First-principles data

[PBEsol on HSE06 geometries] beta-silicon nitride (P63/m), Mg_Si–Si_N center, charge -2, spin 1/2, on the N site with 3 Si at a mean 1.74 Å, about Cs symmetry, nucleus: Si with 4 N at 1.75 to 1.76 Å, 2.83 Å from the atom with the most spin: net spin on the atom (in its Voronoi cell) = 0.030 electrons